DFT results

[r²SCAN+rVV10] fluorinated β-Ga2O3(010) with 11.6 F/nm², reaction Ga(OH)2* + F* + H2O(g) → Ga(OH)3* + HF(g) at a top Ga atom (originally bonded to 3 F and 2 O), 1.37 nm² cell (remark: not checked against measurements; a state may be metastable; the surface is metastable, as it has a lower form): energy of reaction for ligand uptake = 0.15 eV
[RPBE//r²SCAN+rVV10] five-coordinate site of α-AlF3(01-12), reaction AlI2* + F* + HI(g) → AlI3* + HF(g) at a top Al atom (originally bonded to 5 F), 1.92 nm² cell (remark: not checked against measurements; a state may be metastable): energy of reaction for ligand uptake = 0.59 eV
[HSE06-D3(BJ)//r²SCAN+rVV10] fluorinated (111) surface of cubic bixbyite Y2O3, 3.1 F atoms/nm², reaction Y* + F* + Hacac(g) → Y(acac)* + HF(g) at a top Y atom (originally bonded to 3 O and 3 F), 1.94 nm² cell (remark: not checked against measurements; a state may be metastable): energy of reaction for ligand uptake = 0.11 eV
[r²SCAN+rVV10] bare wurtzite ZnO(10-10), reaction Zn(CH3COO)* + CH3COOH(g) → Zn(CH3COO)2* + H* (on O) at a top Zn atom (originally bonded to 3 O), 1.34 nm² cell (remark: not checked against measurements; a state may be metastable): energy of reaction for ligand uptake = -1.75 eV
[HSE06-D3(BJ)//r²SCAN+rVV10] α-Al2O3(0001) slab with a fluorinated surface holding 15.3 F per nm², reaction Al* + F* + HCl(g) → AlCl* + HF(g) at a top Al atom (originally bonded to 3 O and 3 F), 1.37 nm² cell (remark: not checked against measurements): energy of reaction for ligand uptake = 0.95 eV
[RPBE//r²SCAN+rVV10] amorphous AlOF, reaction Al(NMe2)* + F* + Ga(NMe2)3(g) → Al(NMe2)2* + GaF(NMe2)2(g) at a top Al atom (originally bonded to 4 F and 2 O), in a rebuilt form of the surface, 1.39 nm² cell (remark: not checked against measurements; one site of one small amorphous model): energy of reaction for ligand uptake = 0.41 eV
[rev-vdW-DF2//r²SCAN+rVV10] fluorinated (-111) surface of monoclinic ZrO2 with 18.0 F atoms per nm², reaction ZrBr2* + F* + HBr(g) → ZrBr3* + HF(g) at a top Zr atom (originally bonded to already come out onto the surface, 6.4 Å from its site, and has 6 F), in a rebuilt form of the surface, 1.33 nm² cell (remark: not checked against measurements; a state may be metastable; the surface has many rebuilt forms, and lower ones may exist; the surface is metastable, as it has a lower form): energy of reaction for ligand uptake = 0.26 eV
[RPBE//r²SCAN+rVV10] HfF4(100), reaction Hf(OCH3)2* + F* + Si(CH3)3(OCH3)(g) → Hf(OCH3)3* + SiF(CH3)3(g) at a top Hf atom (originally bonded to 6 F), 1.52 nm² cell (remark: not checked against measurements; a state may be metastable): energy of reaction for ligand uptake = 0.32 eV
[HSE06-D3(BJ)//r²SCAN+rVV10] am-HfO2 with 6.7 F per nm² of surface, reaction Hf(OCH3)3* + F* + Si(CH3)3(OCH3)(g) → Hf(OCH3)4* + SiF(CH3)3(g) at a top Hf atom (originally bonded to 5 F and 1 O), 1.19 nm² cell (remark: not checked against measurements; one patch of a glass that a learned potential made; the surface is metastable, as it has a lower form): energy of reaction for ligand uptake = -0.27 eV
[HSE06-D3(BJ)//r²SCAN+rVV10] ZnF2 (110), reaction ZnCl* + F* + HCl(g) → ZnCl2* + HF(g) at a top Zn atom (originally bonded to 5 F), 1.65 nm² cell (remark: not checked against measurements; a state may be metastable): energy of reaction for ligand uptake = -0.38 eV
[RPBE//r²SCAN+rVV10] amorphous HfF4, reaction Hf(HCOO)3* + F* + HCOOH(g) → Hf(HCOO)4* + HF(g) at a top Hf atom (originally bonded to 6 F), 1.39 nm² cell (remark: not checked against measurements; one site of one small amorphous model): energy of reaction for ligand uptake = 0.59 eV
[r²SCAN+rVV10] SnF4 (001), reaction Sn(hfac)* + F* + Hhfac(g) → Sn(hfac)2* + HF(g) at a top Sn atom (originally bonded to 6 F), 1.65 nm² cell (remark: not checked against measurements): energy of reaction for ligand uptake = 0.32 eV
[RPBE//r²SCAN+rVV10] YF3(010), reaction YCl2* + F* + HCl(g) → YCl3* + HF(g) at a top Y atom (originally bonded to 8 F), 1.66 nm² cell (remark: not checked against measurements): energy of reaction for ligand uptake = 0.37 eV
[RPBE//r²SCAN+rVV10] amorphous SiO2 with a free OH coverage of 1.4 per nm², reaction Si* + CH3COOH(g) → Si(CH3COO)* + H* (on O) at a top Si atom (originally bonded to 4 O), 1.45 nm² cell (remark: not checked against measurements; one patch of a glass that a learned potential made; the site is in a strained three-membered ring; the surface is metastable, as it has a lower form): energy of reaction for ligand uptake = -0.81 eV
[RPBE//r²SCAN+rVV10] NiCl2 (10-14), reaction Ni(THF)* + THF(g) → Ni(THF)2* at a top Ni atom (originally bonded to 5 Cl), 1.44 nm² cell (remark: not checked against measurements): energy of reaction for ligand uptake = 0.92 eV
[RPBE//r²SCAN+rVV10] GaN(0001), with three Cl for every four top Ga atoms, reaction Ga* + Cl* + Hacac(g) → Ga(acac)* + HCl(g) at a top Ga atom (originally bonded to 3 N and 2 Cl), 1.05 nm² cell (remark: not checked against measurements; the polar slab has an unscreened field): energy of reaction for ligand uptake = 1.36 eV
[HSE06-D3(BJ)//r²SCAN+rVV10] amorphous HfOF2, reaction HfBr2* + F* + HBr(g) → HfBr3* + HF(g) at a top Hf atom (originally bonded to 6 F), 1.39 nm² cell (remark: not checked against measurements; a state may be metastable; one site of one small amorphous model): energy of reaction for ligand uptake = 0.24 eV
[RPBE//r²SCAN+rVV10] LaF3 (0001), reaction La* + F* + HCl(g) → LaCl* + HF(g) at a top La atom (originally bonded to 9 F), 1.33 nm² cell (remark: not checked against measurements): energy of reaction for ligand uptake = 0.07 eV
[RPBE//r²SCAN+rVV10] CoCl2(10-14), reaction Co* + Cl* + H(Me2amd)(g) → Co(Me2amd)* + HCl(g) (Me2amd = N,N'-dimethylacetamidinate) at a top Co atom (originally bonded to 5 Cl), 1.49 nm² cell (remark: not checked against measurements; another spin state is close in energy): energy of reaction for ligand uptake = 0.75 eV
[r²SCAN+rVV10] β-ZrF4(100) decorated with a single ZrF4 unit, reaction Zr* + F* + HCl(g) → ZrCl* + HF(g) at the added Zr atom (originally bonded to 6 F), 1.54 nm² cell (remark: not checked against measurements): energy of reaction for ligand uptake = 0.27 eV
[r²SCAN+rVV10] bare r-SnO2(110) (r = rutile), reaction Sn* + Htfac(g) → Sn(tfac)* + H* (on O) (tfac = trifluoroacetylacetonate) at a top Sn atom (originally bonded to 5 O), 1.29 nm² cell (remark: not checked against measurements; sensitive to the slab's thickness): energy of reaction for ligand uptake = -3.19 eV
[rev-vdW-DF2//r²SCAN+rVV10] MgCl2(10-14), reaction MgBr* + Cl* + HBr(g) → MgBr2* + HCl(g) at a top Mg atom (originally bonded to 5 Cl), 1.56 nm² cell (remark: not checked against measurements): energy of reaction for ligand uptake = 0.02 eV
[ωB97M-V//r²SCAN+rVV10] SrF2 (111), reaction Sr* + F* + Hacac(g) → Sr(acac)* + HF(g) at a top Sr atom (originally bonded to 7 F), 1.29 nm² cell (remark: not checked against measurements): energy of reaction for ligand uptake = 0.33 eV
[HSE06-D3(BJ)//r²SCAN+rVV10] LiF (100), reaction Li* + NH3(g) → Li(NH3)* at a top Li atom (originally bonded to 5 F), 1.18 nm² cell (remark: not checked against measurements): energy of reaction for ligand uptake = -0.41 eV